DFT results

Crystal & Space group & Case & Functional & Remark & Result & measured \\
\hline
UCu₂Ge₂ (uranium copper germanide) & I4/mmm, No. 139 & - & DFT-r2SCAN & - & D(E) averaged from about 0.2 eV below to about 0.2 eV above E_F 0.463 states/eV per atom; spin polarization around the Fermi energy 57.21 %; maximum local spin moment 2.502 μB & ordered moment = 1.6 μB (ThCr2Si2 type, for U) \\
PdZrMoSe6 & Cm & neutral Se vacancy (site 5 of 6), 27-atom cell & rMGGAC & - & D(E) averaged from about 0.4 eV below to about 0.4 eV above E_F 0.318 states/eV per atom & - \\
B6 C1 Na1 & Amm2, No. 38 & - & PET-MAD-S 1.6 (machine-learned potential) & - & bulk modulus B 187 GPa & - \\
intermetallic SrNbIr & P4/nmm, No. 129 & (100) facet, d_slab = 9.1 Å & DFT-HSE06 & - & calculated band gap 0.00 eV & - \\
C1 Ge3 Si1 & Cm, No. 8 & - & DFT-HSE06 & doubtful & calculated band gap 0.31 eV & - \\
MnRhPtAl & F-43m & - & WC & doubtful: it includes the strain energy of another functional's geometry & heat of formation -0.63 eV per atom & - \\
Sr₄IrO₆ (strontium iridium oxide) & R3̄c, No. 167 & bromine atom occupying an oxygen lattice site, 1 out of 24 & DFT-r2SCAN & - & length of lattice vector a 9.867 angstrom; unit-cell parameter c 12.02 angstrom; mean separation between the doped site and its nearest neighbour (NN) 2.492 angstrom; relative change in volume per atom 3.400 % & - \\
Ba4 Ge2 O1 & P2₁/m, No. 11 & - & DFT-r2SCAN & - & D(E) averaged from about 0.4 eV below to about 0.4 eV above E_F 0.287 states/eV per atom & - \\
zircon-type LuVO₄ & - & scandium atom occupying a lutetium lattice site, 1 out of 8 & vdW-DF2 & doubtful: it includes the strain energy of another functional's geometry & substitutional energy 0.71 eV & - \\
intermetallic FeCo₆Ni₂ & - & (001) slab, film thickness ~10 Å, plane indexed on the ordered lattice, Pt replacing the outermost Co atoms & MS-PBEl & - & net magnetization 1.33 μB/atom & - \\
intermetallic Sc₂NbZn & P4/mmm, No. 123 & (110) facet, d_slab = 4.3 Å & r2SCAN+SOC & - & surface formation energy 1.30 J m-2 & - \\
ZrS₃ (zirconium sulfide) & P2₁/m, No. 11 & bismuth atom occupying a zirconium lattice site, 1 out of 8 & HSE06+D3(BJ) & - & substitutional energy 6.14 eV & - \\
NpSb₂ (neptunium antimonide) & Cmce, No. 64 & (110) facet, d_slab = 8.6 Å & DFT-r2SCAN & doubtful: it includes the strain energy of another functional's geometry & surface formation energy 0.51 J m-2 & - \\
intermetallic Mg₃IrCu₂ & P3̄m1, No. 164 & (101̄0) facet, d_slab = 3.8 Å & TM & - & vacuum work function 3.13 eV & - \\
fluorite CaF₂ & - & (311) facet, d_slab = 8.2 Å & SG4 & - & EA 1.29 eV & - \\
V₃P (vanadium phosphide) & Pm3̄n, No. 223 & - & PBEsol+DMFT & - & maximum dynamically screened moment of a d shell in the paramagnetic state 0.136 μB; instantaneous d-shell moment (maximum over sites) 1.834 μB & - \\